Simulation summary

1. removal of one oxygen atom from an isolated ReO₂ molecule to leave ReO: ωB97M-V//ωB97X-D3(BJ) (remark: not checked against measurements; a ground state's spin is unsure; lacks the spin-orbit correction) BDE(0 K) 6.63 eV
2. gas-phase dissociation NbCl4(NHMe) → NbCl4 + NHMe: PBE0-D3(BJ)//ωB97X-D3(BJ) (remark: not checked against measurements) BDE(0 K) 2.53 eV
3. bond scission in a free GaF(OH) molecule to form GaF and OH: ωB97M-V//ωB97X-D3(BJ) (remark: not checked against measurements) BDE(0 K) 1.80 eV
4. the gas-phase dissociation HfCp(NMe2)3 → Hf(NMe2)3 + Cp: PBE0-D3(BJ)//ωB97X-D3(BJ) (remark: not checked against measurements) BDE(0 K) 4.22 eV
5. the gas-phase dissociation CaH2 → CaH + H: r2SCAN-D4//ωB97X-D3(BJ) (remark: not checked against measurements) BDE(0 K) 2.45 eV
6. bond scission in a free C₄H₂ molecule to form CHCC and CH, parent molecule: butadiyne: ωB97M-V//ωB97X-D3(BJ) (remark: not checked against measurements) BDE(0 K) 8.68 eV
7. the gas-phase dissociation SiEtCl2 → SiCl2 + C2H5: ωB97M-V//ωB97X-D3(BJ) (remark: not checked against measurements) BDE(0 K) 1.75 eV
8. the gas-phase dissociation SnHF2 → SnHF + F: r2SCAN-D4//ωB97X-D3(BJ) (remark: not checked against measurements) BDE(0 K) 3.70 eV
9. removal of one fluorine atom from an isolated C₅F₁₂ molecule to leave CF₃CF₂CFCF₂CF₃, parent molecule: perfluoropentane: ωB97M-V//ωB97X-D3(BJ) (remark: not checked against measurements) BDE(0 K) 4.84 eV
10. gas-phase dissociation BCl2(NHtBu) → BCl(NHtBu) + Cl: ωB97M-V//ωB97X-D3(BJ) (remark: not checked against measurements) BDE(0 K) 5.21 eV
11. bond scission in a free VO(OH) molecule to form VO and OH: ωB97M-V//ωB97X-D3(BJ) (remark: not checked against measurements) BDE(0 K) 4.56 eV
12. gas-phase dissociation BBr3(thf) → BBr2(thf) + Br, thf: tetrahydrofuran: B2GP-PLYP-D3(BJ)//ωB97X-D3(BJ) (remark: not checked against measurements) BDE(0 K) 4.12 eV